Simulation summary

We ran PBEsol on HSE06 geometries on a Si_Zr-Si_Zr pair in m-ZrO₂ (charge +1, spin 1/2, about C1 symmetry, nucleus: Zr with 7 O at 2.04 to 2.37 Å, 2.16 Å from the atom with the most spin) and found that its quadrupole interaction constant eQV_zz/h for zirconium-91 is 28.6 MHz and its atomic spin population (Voronoi partitioning) is -0.004 electrons.
We ran RPBE on rescaled r2SCAN geometries on the Cu_Ir–O_Ir pair (with O off-center) in Ir (Fm3̄m, #225) (108-site supercell, 3.34 Å apart, on lattice sites 3.85 Å apart, sharing 2 host neighbours, O beside 3 Ir) (remark: the same calculation in r2SCAN missed its lab check on indium's pairs in Cu and Ag; may include binding to the vacancy beside O) and found that its E_bind (> 0 attractive, < 0 repulsive) is -0.006 eV.
We ran PBEsol ΔSCF on r2SCAN+rVV10 geometries on an N atom (in H3N2; bonded to H and N, and to Zn of the surface) of the adsorbed product of the step N2H4 → NHNH2* + H* (N2H4 dissociates at a bond to H) on clean wurtzite ZnO(101̄0) (coverage 0.75 per nm²) (remark: not checked against measurements; the product may have lower forms) and found that its N 1s core-electron binding energy shift (ΔCEBE) relative to N bound to 2 H and N in an isolated N₂H₄ molecule is -2.49 eV.
When CO on Al/Co-terminated CoAl(110) with 5.5 preadsorbed AlCl per nm² (0.91 nm² cell) is calculated with rev-vdW-DF2 (remark: this method missed its lab check on clean surfaces), the adsorption energy (negative values indicate binding) is -2.26 eV and the E_ads − E_ads(clean surface), positive if weaker is 0.04 eV.
We ran HSE06 hybrid DFT on an Al_Ga-Fe_Ga pair in wurtzite GaN (P6₃mc, #186) (charge 0, spin 5/2, about C1 symmetry, nucleus: Al with 4 N at 1.89 to 1.91 Å, part of the defect, 3.18 Å from the atom with the most spin) (remark: the isotropic part lacks core polarization) and found that its isotropic hyperfine parameter a for ²⁷Al is 2.42 MHz and its ²⁷Al anisotropic hyperfine constant b (A∥ = a + 2b) is 0.63 MHz.
When an O atom (bonded to 1 In and 2 Ga; 3.92 Å from the defect) at an O vacancy holding one H (charge -1; as H on metal; the missing O was bonded to 1 In and 2 Ga; nearest metals Ga at 1.3 Å, Ga at 1.8 Å, In at 2.4 Å, Ga at 3.1 Å and Ga at 3.6 Å) in amorphous In-Ga mixed oxide with a molar In-to-Ga ratio of 1:5 is calculated with HSE06 on r2SCAN geometries (remark: such values missed their lab check; a learned potential made the glass; the structure isn't a minimum in HSE06; it may ionize in a larger cell; metals trap two of the electrons, and in HSE06 such forms are almost never as stable as charge +1), the C_Q (e²qQ/h) of ¹⁷O is 5.40 MHz.
We ran r2SCAN + T-matrix and Boltzmann transport on the Ba_C defect in cubic diamond (C) (charge +2, 2 unpaired electrons, no free-carrier scattering, 1e20 defects/cm³) (remark: this method missed its lab check on dopants that give free carriers; leaves out scattering by the defect's spin or reorientation) and found that its ⟨τ_ph-def⁻¹⟩ at 4 THz (IFC perturbation only) is 2.0 ns⁻¹, its ⟨τ_ph-def⁻¹⟩ at 6 THz (IFC perturbation only) is 13 ns⁻¹, its ⟨τ_ph-def⁻¹⟩ at 8 THz (IFC perturbation only) is 75 ns⁻¹, its ⟨τ_ph-def⁻¹⟩ at 12 THz (IFC perturbation only) is 370 ns⁻¹, its ⟨τ_ph-def⁻¹⟩ at 16 THz (IFC perturbation only) is 180 ns⁻¹ and its ⟨τ_ph-def⁻¹⟩ at 24 THz (IFC perturbation only) is 150 ns⁻¹.
When (0001)-oriented wurtzite-type AlN between Ru(0001) electrodes at zero bias (8 cation planes thick, hcp Ru strained to fit the film, abrupt single-domain model, with 1/3 H added for each outermost cation at its top interface) is calculated with RPBE on r2SCAN+rVV10 geometries (remark: not checked against measurements; sensitive to the k-mesh), the average electron barrier of the two contacts, poled up minus poled down is -0.10 eV.
When the etch step (*O)2SiF2 + HF(g) → (*O)SiF3 + *OH (HF breaking the Si-O back bond; once the site has reacted with 1 HF) on a-SiO₂ with F at an areal density of 4.1 × 10¹⁴ cm⁻² (at the Si that starts bonded to F at 1.56, F at 1.57, O at 1.60 and O at 1.60 Å, whose 1.60 Å bond breaks, 1.45 nm² cell) is calculated with r2SCAN+rVV10 (remark: this method missed its lab check on barriers; one patch of a glass that a learned potential made; one site of one small amorphous model; the surface is metastable, as it has a lower form), the energy barrier from the adsorbed reactants to the transition state is 1.09 eV, the saddle-point energy relative to the separated-reactant asymptote is 0.64 eV, the backward barrier is 1.11 eV and the overall energy barrier (largest rise from any state to a later one) is 1.09 eV.
When the product complex of the gas-phase ligand exchange MnCp2 + AlCl3 → MnCpCl + AlCpCl2 (sextet) is calculated with r2SCAN-D4//ωB97X-D3(BJ) (ωB97X-V for some structures) (remark: not checked against measurements; a ground state's spin is unsure), the ΔH(298 K) relative to separated reactants is -123.5 kJ mol⁻¹.
We ran r2SCAN meta-GGA on an ordered substitutional alloy with Sn occupying 1/16 of the W sites in W (Im3̄m, #229) (neutral W15Sn cell of symmetry Pm-3m, in tension along [100], other stresses relaxed) and found that its [010] lateral strain at a longitudinal tensile strain of 1% is -0.3 %, its [010] lateral strain at a longitudinal tensile strain of 2.5% is -0.7 %, its [010] lateral strain at a longitudinal tensile strain of 5% is -1.5 %, its [010] lateral strain at a longitudinal tensile strain of 7.5% is -2.2 %, its [010] lateral strain at a longitudinal tensile strain of 10% is -3.0 % and its [010] lateral strain at a longitudinal tensile strain of 12.5% is -3.9 %.
We ran r2SCAN with a full core hole on an O atom (neighbours Zn at 1.98 Å (which has 5 O), In at 2.06 Å (5 O), In at 2.24 Å (6 O)) in amorphous In-Zn mixed oxide with a molar In-to-Zn ratio of 2:1 (defect-free, quenched sample 3, 1 eV broadening, energy scale calibrated to ZnO's measured peak) (remark: not checked against measurements; a learned potential made the glass) and found that its O K-edge absorption intensity at the top of peak 1 of 2 (as a cross section) is 0.83 Mb and its oxygen K-edge photoabsorption cross section at peak 2 of 2 is 0.66 Mb.
We ran r2SCAN-D4/SMD//B3LYP-D4 on the reaction of H₃O⁺(aq) with the SiO₂ model cluster Si(OSiH₃)F₂-OSiH₃ that hydrolyzes the Si–O bond (6 further explicit waters, etchant at 1 mol/L, associative path) (remark: this method missed its lab check; probably too high, as the hydronium must stay beside the bond) and found that its G(INT3, adduct) − G(separated reactants) at 25 °C is 49.0 kJ mol⁻¹, its ΔG_TS4 relative to the sum of the isolated reactants (Si-O scission, T = 25 °C) is 52.3 kJ mol⁻¹ and its product-complex free energy at 25 °C, referenced to the free reactants is 34.2 kJ mol⁻¹.
When the reaction Al(iPr-amd)(C2H5)* → Al(iPr-amd)* + C2H5* on Al/Cu-terminated θ-CuAl2(101) (iPr-amd: N,N'-diisopropylacetamidinate) is calculated with harmonic transition-state theory on rev-vdW-DF2 (remark: this method missed its lab check on barriers), the log10 k_fwd (s⁻¹) at 200 °C is 4.1, the log10 k_fwd (s⁻¹) at 300 °C is 5.7, the log10 k_fwd (s⁻¹) at 400 °C is 6.9 and the log10 k_b (s⁻¹ per site, unit coverages) at 300 °C is 7.4.
We ran HSE06 on r2SCAN geometries on a Zn atom (neighbours O at 1.86, 1.87 and 1.97 Å; nearest metal Ga at 2.89 Å; 2.34 Å from the defect) at an O vacancy (charge +1; the missing O was bonded to 2 Ga and 1 Zn; nearest metals Ga at 1.9 Å, Zn at 2.3 Å, Ga at 2.4 Å, Zn at 3.1 Å and Ga at 3.5 Å) in amorphous In-Ga-Zn oxide (In:Ga:Zn = 1:1:2) (remark: a learned potential made the glass; this form is never the stable one in HSE06) and found that its s-projected atomic spin population (PAW sphere) is 0.011 electrons, its n_p↑ − n_p↓ within the atomic PAW sphere is 0.027 electrons and its d-orbital spin population in the atom's PAW sphere is 0.021 electrons.
We ran transition-state theory on HSE06-D3(BJ)//r2SCAN+rVV10 on the reaction Ga(CH3)3(g) + NH2* → NH(Ga(CH3)2)* + CH4(g) (exchange with a surface group; the two bonds swap partners) at a surface In atom on otherwise adsorbate-free InN(101̄0) surface (a neighbouring N bears H, 1.61 nm² cell) (remark: not checked against measurements; a barrierless path may exist; a higher saddle may lie on the way; a lower path may exist; the surface rearranged as it relaxed) and found that its log10 r (r in s⁻¹ per free site), from the gas phase at 1 Torr and 550 °C is -0.8, its log10 r (r in s⁻¹ per free site), from the gas phase at 1 Torr and 700 °C is -0.6, its log₁₀ of the first-order rate constant for reaction from the adsorbed state, in s⁻¹, at 400 °C is -2.9, its log₁₀ of the first-order rate constant for reaction from the adsorbed state, in s⁻¹, at 550 °C is 0.2 and its log₁₀ of the first-order rate constant for reaction from the adsorbed state, in s⁻¹, at 700 °C is 2.4.
We ran r2SCAN+rVV10 on the reaction OH* + MeOH → OMe* + H2O (surface group's replacement) on hydroxylated monoclinic HfO2(-111), with 2.3 terminal OH and 2.3 bridging OH per nm² (1.31 nm² cell) and found that its net change over the step in the simulation cell's out-of-plane dipole (positive outwards, initial surface to final surface, any gas-phase product removed) is 0.21 e Å.
We ran HSE06 on r2SCAN+rVV10 geometries on tetragonal (P42/nmc) Hf0.5Zr0.5O2 with Sc on 3.12% of the cation sites and H on 1.56% of the anion sites (stress-free, one quasi-random Zr16Hf15ScO63H cell) (remark: the same calculation in r2SCAN+rVV10 missed its lab check) and found that its ΔE vs. Pca2_1 is 52.2 meV per formula unit.
We ran r2SCAN meta-GGA on H at an interstitial site in amorphous In-Ga-Sn oxide (In:Ga:Sn = 1:1:1 at. ratio) (mean over sites) (remark: a learned potential made the glass; probably too shallow; leaves out levels buried in the valence band, so may be too shallow) and found that its occupied Kohn–Sham level of H with respect to the conduction-band bottom at charge -1 is -1.01 eV.
When the C_N defect in h-BN (P6₃/mmc, #194) (net spin 1 μB at charge 0 and 0 μB at charge -1) is calculated with HISS (remark: such values missed their lab check), the emission bandwidth at 0 K for electron capture by a center of charge 0 is 0.58 eV and the emission linewidth at 0 K for hole capture by the -1 charge state is 0.59 eV.
When a 3-atom In cluster on bare InP(110) (lowest form found, unreacted with the surface) is calculated with rev-vdW-DF2 (remark: the same calculation in r2SCAN+rVV10 missed its lab check; the flat form isn't level), the average adatom–adatom binding energy per atom of the cluster, isolated-adatom reference (positive = attractive) is 0.21 eV, the energy to remove one atom from the cluster as an isolated adatom is 0.43 eV and the per-atom atomization energy of the supported cluster, to free atoms and the bare surface is 2.19 eV.
We ran DD-RSH-CAM on the Clᵢ defect in rock-salt PbS (remark: the guest may have taken a host atom's site) and found that its distance between Cl and its nearest neighbor Pb in the +1 charge state is 3.04 Å.
We ran r2SCAN meta-GGA on zirconium nitride (ZrN) (Fm3̄m, #225) (under a constant hydrostatic pressure of 4 GPa, in shear on (110) along [1-10], other stresses relaxed, stress and strain counted from the hydrostatic state) (remark: past the first instability in r2SCAN) and found that its shear-induced dilatation at 14% shear strain is 2.9 %, its shear-induced dilatation at 17.5% shear strain is 4.5 %, its shear-induced dilatation at 21% shear strain is 6.2 % and its shear-induced dilatation at 24.5% shear strain is 8.1 %.
We ran ωB97X-D3(BJ) on the abstraction reaction Si(OCH₃)₄ + F → Si(OCH₂)(OCH₃)₃ + HF in the gas phase and found that its change in entropy from reactants to products at 298 K and 1 bar is 30.8 J/(mol K) and its ΣZPE(products) − ΣZPE(reactants) is -13.3 kJ mol⁻¹.
When a Ga vacancy near the interface of Al2O3 on GaN(0001) (3.4 Å into the GaN from interface 1, the Ga face, (0001), of GaN against Al2O3) is calculated with TASK (remark: one site in one model; shallow levels aren't counted; the defect moves or rebonds away from this site; includes a wider rearrangement of the stack), the preferred charge state in the p-type limit (Fermi level at the GaN VBM) is 3 e and the equilibrium charge state with E_F at the conduction band edge of GaN is -3 e.
When missing O atom with H added, near the boundary of amorphous HfO₂ on amorphous Al₂O₃ (1.9 Å into the amorphous HfO2 from interface 1) is calculated with r2SCAN meta-GGA (remark: one site in one model; not checked against measurements), the E_b(H) referenced to H interstitial 5.8 Å inside a-HfO₂, bound > 0, E_F = E_C of a-HfO₂ is 0.17 eV.
When an ordered monolayer of the thiol C7H8S (R-SH → RS* + H*, R = benzyl, H* on a surface anion) on pristine anatase TiO₂(101) (5.17 molecules per nm², 2 per cell) is calculated with rev-vdW-DF2 (remark: protons moved, so the layer isn't quite the equation's product), the mean number of adsorbate–substrate bonds is 1 per molecule and the mean d(S_mol–Ti_surf) is 2.60 Å.
When Pca2₁ HfO₂ with Ca on 6.25% and Ta on 12.5% of the cation sites (stress-free, one quasi-random Hf26Ta4Ca2O64 cell, uniform polarization reversal through the tetragonal structure) is calculated with HSE06 on r2SCAN+rVV10 geometries, the theoretical band gap (at the transition state) is 5.27 eV.
When one Zr atom on suspended single-layer 1H-MoSe₂ with one O substituting for Se on the upper side is calculated with HSE06+rVV10 on r2SCAN+rVV10 geometries (remark: the same calculation in r2SCAN+rVV10 missed its lab check; the top is a crossing of two electronic states; the highest hop lies on one face, not in the crossing), the energy at the penetration transition state, referenced to the free atom is -2.47 eV and the saddle-point energy for permeation through the sheet, relative to an adatom on the pristine sheet is 0.10 eV.
We ran optB88-vdW//rev-vdW-DF2 on the reaction CHCHC(C)CHCH* → CHCHCCHCH* + C* on Si-terminated HfSi(210) (axes b < c < a) (remark: the same calculation in rev-vdW-DF2 missed its lab check; the surface itself rearranges) and found that its energy barrier for the surface reaction from the adsorbed initial state is 0.76 eV.
We ran BEEF-vdW on rev-vdW-DF2 geometries on an ordered monolayer of the carboxylic acid C19H38O2 (R-COOH → RCOO* + H*, R = octadecyl, H* on a surface anion) on bare AlN(101̄0) surface (2.59 molecules per nm², 2 per cell) (remark: not checked against measurements) and found that its reaction energy per molecule relative to the uncoated surface and gas-phase molecules (negative = favorable) is -5.50 eV.
When a perovskite superlattice with SrTiO₃ and CaTiO₃ layered parallel to the (110) plane (1 and 3 cation planes in turn, stress-free, space group Pcc2, pseudocubic axes a ≤ b) is calculated with r2SCAN+rVV10 (remark: this method missed its lab check; the cell is polar, so this may be a frozen ferroelectric's response; omits the quantum motion that keeps real SrTiO3 non-polar), the frequency of the a-polarised soft phonon is 86 cm⁻¹, the frequency of the b-polarised soft phonon is 86 cm⁻¹, the soft-mode wavenumber along c is 91 cm⁻¹, the soft-mode fraction of the ionic dielectric constant along a is 0.17, the fraction of the b-axis ionic permittivity due to the soft mode is 0.17 and the proportion of the ionic dielectric response along c arising from the soft phonon is 0.44.